{"compound": "LiCuGa2Te4", "space_group": "I-4, no. 82", "method": "r2SCAN", "remark": "doubtful: it includes the strain energy of another functional's geometry", "ΔH_mix relative to LiGaTe2 (I-42d) and CuGaTe2 (I-42d) [meV per atom]": 10.14}